First-principles data

## second transition state in the aqueous cleavage of the Y-O bond of Y(OH)2(H2O)-OY(OH)2(H2O) (a cluster model of Y2O3) by H2O2 (keeping its O-O bond), 3 further explicit waters, etchant at 1 mol/L, a path on which the metal first binds the new group; at this point: Y-O breaks
ωB97M-V/SMD//B3LYP-D4 results
Wiberg bond index of the Y–O bond to the leaving group: 0.10
intrinsic atomic orbital (IAO) charge on the Y center: 1.39 e
intrinsic atomic orbital (IAO) charge of the departing oxygen: -0.87 e